formula  symmetry  case  method  remark  result
hexagonal Li2Mn3Al3B16  P6/mmm  -  DFT (r2SCAN)  -  E_form -0.21 eV atom⁻¹
orthorhombic Nb5Pd  Cmmm  spin polarisation off  DFT (r2SCAN)  -  E_form -0.07 eV atom⁻¹
monoclinic BaCa2LaMnFeNb2O12  Cc  -  DFT (r2SCAN)  -  E_form -2.95 eV atom⁻¹
monoclinic FeVSiO5  C2/c  -  r2SCAN+U  -  energy of the lowest non-altermagnetic order relative to the lowest altermagnetic order -0.1 meV per magnetic atom
triclinic InMoO3  P-1  -  DFT (r2SCAN)  -  mass per unit volume 7.07 g/cc; energy above the lowest-energy combination of other phases 143 meV/atom; energy of cohesion 5.05 eV atom⁻¹
LaCr2Si2  I4/mmm  -  DFT (r2SCAN)  -  E_form -0.53 eV atom⁻¹
cubic Fe6CoPt  Pm-3  -  DFT (r2SCAN)  -  highest magnetic moment on any atom 2.91 μ_B; saturation magnetic polarisation Js 2.22 T; magnitude of the spin polarization at the Fermi level 23 %; energy change from FM to the most stable non-FM ordering 176 meV per magnetic atom
orthorhombic Ba2Ge  Pnma  -  DFT (r2SCAN)  -  calculated smallest valence-to-conduction band separation at the same k-point 0.19 eV
CsPt2Al  I-42d  -  DFT (r2SCAN)  -  magnetic moment 0.00 Bohr magnetons per atom
orthorhombic SrCa3Ti3VN8  Pmm2  -  DFT (r2SCAN)  -  volume 13.5 Å³/atom
YNi2Au3  C2221  -  DFT (r2SCAN)  -  volume 16.5 Å³/atom
La2HfO5  Pnma  -  DFT (r2SCAN)  -  magnetic moment 0.00 Bohr magnetons per atom
orthorhombic Cr3BC  Pnma  -  DFT (r2SCAN)  -  magnetic moment 0.00 Bohr magnetons per atom
orthorhombic CaYNiF7  Pnma  -  r2SCAN+U  -  E_form -3.70 eV atom⁻¹
tetragonal Na2TcPb  P4/nmm  -  DFT (r2SCAN)  -  volume 24.8 Å³/atom
orthorhombic LaCo4Ru  Cmmm  (201) surface plane  DFT (r2SCAN)  -  E_vac − EF 3.58 eV
orthorhombic V2CrTcNiAlB4  Pmm2  -  hybrid DFT (HSE06)  -  calculated VBM–CBM gap 0.00 eV
triclinic YCoB2O6  P-1  -  r2SCAN+U  -  volume 9.4 Å³/atom
hexagonal Cr6Ga3CN2  P6322  -  DFT (r2SCAN)  the magnetic order is undecided  highest magnetic moment on any atom 2.31 μ_B; saturation magnetic polarisation Js 0.00 T; magnitude of the spin polarization at the Fermi level 0.00 %; energy change from FM to the most stable non-FM ordering -135 meV per magnetic atom
cubic Ti2MoMn  Fm-3m  -  DFT (r2SCAN)  -  mass per unit volume 6.61 g/cc; energy above the lowest-energy combination of other phases 4 meV/atom; energy of cohesion 4.67 eV atom⁻¹; density of states at the Fermi level 0.88 per eV per atom
tetragonal Na2MgMn2P2H2  I4/mmm  (001) surface plane  DFT (r2SCAN)  -  E_surf 0.43 J/m^2
tetragonal MgZnTe2  I-42d  -  DFT (r2SCAN)  -  magnetic moment 0.00 Bohr magnetons per atom
monoclinic Y2MgSe4  C2/m  (001) surface plane  r2SCAN+rVV10  -  E_surf 0.53 J/m^2
tetragonal Sr2Nb5O9  P4/mmm  -  r2SCAN+DMFT at 600 K, paramagnetic  -  DMFT mass enhancement 1.13; DMFT Sommerfeld coefficient Cel/T per formula unit 8.3 mJ/(mol K²); largest single-axis instantaneous local moment from dynamical mean-field theory 1.53 μ_B; maximum single-axis long-lived local moment of the paramagnetic phase from DMFT 0.10 μ_B; DMFT spectral gap in the paramagnetic state 0.0 eV